Computed values

Pd1 Pt2 Sc1 in P4/mmm, No. 123 was studied in r2SCAN, where its density of states within about 0.4 eV of the Fermi level equals 0.671 states/eV per atom and its highest zone-centre vibration of the computed cell equals 229.3 cm⁻¹.